Formula & Space group & Case & Theory & Remark & Result & measured \\
\hline
Hf3S5Se & P3m1 & Ta substituting for Hf (site 3 of 3), 1 in 12 & rev-vdW-DF2 & - & computed HOMO-LUMO energy gap ΔE_HL 0.000 eV & - \\
TiMoSe₄ (titanium molybdenum selenide) & P6̄m2, no. 187 & Nb substituting for Ti (Nb_Ti), doped with 11.1% niobium & GFN1-xTB (tight binding) & doubtful: it relaxed to a cell whose proportions differ from the given one's by over 8% & mean density of states in a window of roughly ±0.4 eV centred on E_F 0.605 states/eV per atom & - \\
titanium orthosilicate & Cmmm, no. 65 & (010) face, 6.2 Å thick film & GGA-PBE & doubtful: it includes the strain energy of another functional's geometry & surface energy γ 0.63 J/m2 & - \\
LiPt6Pd & P4/mmm & neutral Li vacancy, 32-atom cell & RPBE & - & mean density of states in a window of roughly ±0.4 eV centred on E_F 1.088 states/eV per atom & - \\
In₂GaN₂As & Imm2, no. 44 & (010) face, 3.7 Å thick film & GGA-PBEsol & - & work function 3.72 eV & - \\
La₄HfTi₃O₁₄ (lanthanum hafnium titanium oxide) & R3̄m, no. 166 & - & MACE-MPA-0 (machine-learned potential) & - & bulk modulus 179 GPa & - \\
sphalerite-type cadmium(II) selenide & - & - & GGA-PBEsol & - & a-axis length 6.095 Å & a = 6.05 Å (sphalerite, 298 K) \\
PtNiGeSi & Pmc2₁, no. 26 & - & MACE-MPA-0 (machine-learned potential) & - & formation enthalpy -0.48 eV/atom & - \\